Computed values

According to HSE06, ordered Si0.5Ge0.375Sn0.125 (Cmm2) has a strong-absorption edge at α = 10 × 10⁴ cm⁻¹ of 2.227 eV, a reflectance at 589 nm of 39.89 %, a n(589 nm) of 4.408, a n(193 nm) of 1.117 and an extinction coefficient k at 193 nm of 2.848.
At the HSE06 level, ordered Sr0.25Ca0.75Po (Pm-3m) (+1% (110) biaxial strain) shows a strong-absorption edge at α = 10 × 10⁴ cm⁻¹ of 3.180 eV, a reflectance at 589 nm of 22.57 %, a n(589 nm) of 2.810, an extinction coefficient k at 589 nm of 0.006, a n(193 nm) of 1.923 and an extinction coefficient k at 193 nm of 2.233.
According to TASK, InAl3Se4 (P63mc) has a strong-absorption edge at α = 10 × 10⁴ cm⁻¹ of 3.605 eV, a reflectance at 589 nm of 18.03 %, a n(589 nm) of 2.476, an extinction coefficient k at 589 nm of 0.000, a n(193 nm) of 2.878 and an extinction coefficient k at 193 nm of 1.846.
At the GGA-PBEsol level, CaZrNb2O8 (I-4m2) ([110], [001] shear strain component = +3%) shows a strong-absorption edge at α = 10 × 10⁴ cm⁻¹ of 4.245 eV, a reflectance at 589 nm of 15.62 %, a n(589 nm) of 2.307, an extinction coefficient k at 589 nm of 0.000, a n(193 nm) of 2.432 and an extinction coefficient k at 193 nm of 1.365.
According to GGA-PBEsol, Sr2Si3O8 (C2/m) has a strong-absorption edge at α = 10 × 10⁴ cm⁻¹ of 5.825 eV, a reflectance at 589 nm of 9.429 %, a n(589 nm) of 1.886, an extinction coefficient k at 589 nm of 0.000, a n(193 nm) of 2.246 and an extinction coefficient k at 193 nm of 0.249.
According to LAK, cubic antiperovskite Ca3GeO (Pm-3m) has a strong-absorption edge at α = 10 × 10⁴ cm⁻¹ of 1.172 eV, a reflectance at 589 nm of 33.74 %, a n(589 nm) of 3.267, an extinction coefficient k at 589 nm of 1.230, a n(193 nm) of 1.145 and an extinction coefficient k at 193 nm of 1.478.
According to r²SCAN, LiNbCoAl (F-43m) (-0.8% [110] uniaxial strain) has a strong-absorption edge at α = 10 × 10⁴ cm⁻¹ of 1.427 eV, a reflectance at 589 nm of 68.12 %, a n(589 nm) of 6.926, an extinction coefficient k at 589 nm of 4.907, a n(193 nm) of 2.054 and an extinction coefficient k at 193 nm of 1.940.
According to GGA-PBEsol, InAl2GaAs2Sb2 (Cm) has a strong-absorption edge at α = 10 × 10⁴ cm⁻¹ of 1.837 eV, a reflectance at 589 nm of 41.60 %, a n(589 nm) of 4.473, an extinction coefficient k at 589 nm of 0.827, a n(193 nm) of 0.868 and an extinction coefficient k at 193 nm of 2.348.